[r²SCAN+U+rVV10] Mn2Ti3O8 (C2/m): volume per atom = 11.2 Å³ per atom